DFT results

compound	space group	case	method	remark	result
Zr2Au2In	P4/mbm, tetragonal	r2SCAN lattice parameters and atomic positions	HSE06 + Boltzmann transport with a constant mean free path	the same calculation in r2SCAN missed its lab check; a component's sign depends on the scattering that is assumed; so anisotropic that a polycrystal's value can lie far from the mean	ordinary weak-field Hall coefficient at 295 K (negative if electron-like) (field along a) 1.91 ×10⁻¹⁰ m³/C; ordinary weak-field Hall coefficient at 295 K (negative if electron-like) (field along c) -7.09 ×10⁻¹⁰ m³/C; ordinary weak-field Hall coefficient at 295 K (negative if electron-like) (averaged over directions) -1.09 ×10⁻¹⁰ m³/C
B2 ruthenium aluminide	-	r2SCAN lattice parameters and atomic positions	HSE06 + Boltzmann transport with a constant relaxation time	the same calculation in r2SCAN missed its lab check on Hall coefficients for a constant mean free path	ordinary weak-field Hall coefficient at 295 K (negative if electron-like) 1.17 ×10⁻¹⁰ m³/C
Hf2Ni3Si4	Cmce, orthorhombic	r2SCAN-optimized geometry with lattice parameters a < c < b	HSE06 + Boltzmann transport with a constant mean free path	the same calculation in r2SCAN missed its lab check; a component's sign depends on the scattering that is assumed; so anisotropic that a polycrystal's value can lie far from the mean	ordinary weak-field Hall coefficient at 295 K (negative if electron-like) (field along a) 10.2 ×10⁻¹⁰ m³/C; ordinary weak-field Hall coefficient at 295 K (negative if electron-like) (field along b) 2.09 ×10⁻¹⁰ m³/C; ordinary weak-field Hall coefficient at 295 K (negative if electron-like) (field along c) -0.331 ×10⁻¹⁰ m³/C; ordinary weak-field Hall coefficient at 295 K (negative if electron-like) (averaged over directions) 4.00 ×10⁻¹⁰ m³/C
Zr2CS MAX phase	P63/mmc	r2SCAN structure	r²SCAN+SOC + Boltzmann transport with a constant mean free path	the same calculation in r2SCAN missed its lab check; so anisotropic that a polycrystal's value can lie far from the mean	ordinary weak-field Hall coefficient at 295 K (negative if electron-like) (field along a) -25.5 ×10⁻¹⁰ m³/C; ordinary weak-field Hall coefficient at 295 K (negative if electron-like) (field along c) -8.51 ×10⁻¹⁰ m³/C; ordinary weak-field Hall coefficient at 295 K (negative if electron-like) (averaged over directions) -19.8 ×10⁻¹⁰ m³/C
Mg3Ru2	P4132	r2SCAN structure	LAK + Boltzmann transport with a constant mean free path	the same calculation in r2SCAN missed its lab check; the mean Hall coefficient's sign depends on the scattering that is assumed	ordinary weak-field Hall coefficient at 295 K (negative if electron-like) 1.91 ×10⁻¹⁰ m³/C
Nb3B3C	Cmcm, orthorhombic	at the r2SCAN equilibrium geometry, lattice constants ordered c < a < b	r²SCAN+SOC + Boltzmann transport with a constant mean free path	the same calculation in r2SCAN missed its lab check; so anisotropic that a polycrystal's value can lie far from the mean	ordinary weak-field Hall coefficient at 295 K (negative if electron-like) (field along a) -5.32 ×10⁻¹⁰ m³/C; ordinary weak-field Hall coefficient at 295 K (negative if electron-like) (field along b) -1.40 ×10⁻¹⁰ m³/C; ordinary weak-field Hall coefficient at 295 K (negative if electron-like) (field along c) -5.24 ×10⁻¹⁰ m³/C; ordinary weak-field Hall coefficient at 295 K (negative if electron-like) (averaged over directions) -3.99 ×10⁻¹⁰ m³/C
Ca3Tl5	Cmcm, orthorhombic	after r2SCAN structural relaxation, unit cell with b < a < c	HSE06 + Boltzmann transport with a constant mean free path	the same calculation in r2SCAN missed its lab check; a component's sign depends on the scattering that is assumed	ordinary weak-field Hall coefficient at 295 K (negative if electron-like) (field along a) -6.28 ×10⁻¹⁰ m³/C; ordinary weak-field Hall coefficient at 295 K (negative if electron-like) (field along b) 1.65 ×10⁻¹⁰ m³/C; ordinary weak-field Hall coefficient at 295 K (negative if electron-like) (field along c) 0.431 ×10⁻¹⁰ m³/C; ordinary weak-field Hall coefficient at 295 K (negative if electron-like) (averaged over directions) -1.40 ×10⁻¹⁰ m³/C
ZrCu2Zn	Fm-3m	r2SCAN structure	r²SCAN+SOC + Boltzmann transport with a constant relaxation time	the same calculation in r2SCAN missed its lab check on Hall coefficients for a constant mean free path	ordinary weak-field Hall coefficient at 295 K (negative if electron-like) 1.06 ×10⁻¹⁰ m³/C
Y5S7	C2/m	r2SCAN structure, axes b < c < a	LAK + Boltzmann transport with a constant relaxation time	the same calculation in r2SCAN missed its lab check on Hall coefficients for a constant mean free path; a component's sign depends on the scattering that is assumed; so anisotropic that a polycrystal's value can lie far from the mean	ordinary weak-field Hall coefficient at 295 K (negative if electron-like) (averaged over directions) -11.8 ×10⁻¹⁰ m³/C
YRh2	Fd-3m	r2SCAN structure	r²SCAN + Boltzmann transport with a constant relaxation time	this method missed its lab check on Hall coefficients for a constant mean free path	ordinary weak-field Hall coefficient at 295 K (negative if electron-like) 0.979 ×10⁻¹⁰ m³/C
B2 MgAg	Pm-3m	-	r²SCAN + Boltzmann transport with electron-phonon scattering	this method missed its lab check on Hall coefficients for a constant mean free path	ordinary weak-field Hall coefficient at 295 K (negative if electron-like) 0.383 ×10⁻¹⁰ m³/C; phonon-limited Hall mobility at 295 K 10 cm²/(V s)
Lu3Cu4Si4	Immm, orthorhombic	r²SCAN geometry, a < b < c setting	LAK + Boltzmann transport with a constant relaxation time	the same calculation in r2SCAN missed its lab check on Hall coefficients for a constant mean free path; a component's sign depends on the scattering that is assumed; so anisotropic that a polycrystal's value can lie far from the mean	ordinary weak-field Hall coefficient at 295 K (negative if electron-like) (field along a) 5.17 ×10⁻¹⁰ m³/C; ordinary weak-field Hall coefficient at 295 K (negative if electron-like) (field along b) -0.798 ×10⁻¹⁰ m³/C; ordinary weak-field Hall coefficient at 295 K (negative if electron-like) (field along c) 10.0 ×10⁻¹⁰ m³/C; ordinary weak-field Hall coefficient at 295 K (negative if electron-like) (averaged over directions) 4.79 ×10⁻¹⁰ m³/C
IrSb	P63/mmc	r2SCAN structure	LAK + Boltzmann transport with a constant relaxation time	the same calculation in r2SCAN missed its lab check on Hall coefficients for a constant mean free path; the lattice has imaginary phonons at 295 K in one or more functionals; a component's sign depends on the scattering that is assumed	ordinary weak-field Hall coefficient at 295 K (negative if electron-like) (field along a) 0.583 ×10⁻¹⁰ m³/C; ordinary weak-field Hall coefficient at 295 K (negative if electron-like) (field along c) 1.94 ×10⁻¹⁰ m³/C; ordinary weak-field Hall coefficient at 295 K (negative if electron-like) (averaged over directions) 1.03 ×10⁻¹⁰ m³/C
RbCu4Se3	P4/mmm, tetragonal	r2SCAN lattice parameters and atomic positions	r²SCAN + Boltzmann transport with a constant relaxation time	this method missed its lab check on Hall coefficients for a constant mean free path; so anisotropic that a polycrystal's value can lie far from the mean	ordinary weak-field Hall coefficient at 295 K (negative if electron-like) (field along a) 12.0 ×10⁻¹⁰ m³/C; ordinary weak-field Hall coefficient at 295 K (negative if electron-like) (field along c) 3.30 ×10⁻¹⁰ m³/C; ordinary weak-field Hall coefficient at 295 K (negative if electron-like) (averaged over directions) 9.11 ×10⁻¹⁰ m³/C
Ti2GaC MAX phase	P63/mmc, hexagonal	r2SCAN lattice parameters and atomic positions	HSE06 + Boltzmann transport with a constant relaxation time	the same calculation in r2SCAN missed its lab check on Hall coefficients for a constant mean free path; the mean Hall coefficient's sign depends on the scattering that is assumed; so anisotropic that a polycrystal's value can lie far from the mean	ordinary weak-field Hall coefficient at 295 K (negative if electron-like) (field along a) -4.58 ×10⁻¹⁰ m³/C; ordinary weak-field Hall coefficient at 295 K (negative if electron-like) (field along c) 0.905 ×10⁻¹⁰ m³/C; ordinary weak-field Hall coefficient at 295 K (negative if electron-like) (averaged over directions) -2.75 ×10⁻¹⁰ m³/C
auricupride (Cu3Au)	-	r2SCAN lattice parameters and atomic positions	r²SCAN+SOC + Boltzmann transport with a constant relaxation time	the same calculation in r2SCAN missed its lab check on Hall coefficients for a constant mean free path; the mean Hall coefficient's sign depends on the scattering that is assumed	ordinary weak-field Hall coefficient at 295 K (negative if electron-like) 0.061 ×10⁻¹⁰ m³/C